LiPtGa2 (Fm-3m) by r²SCAN -> ρ(300 K) 11.0 micro-ohm cm
LaPd2Ga3 (P6/mmm) by r²SCAN -> ρ(300 K) 19.0 micro-ohm cm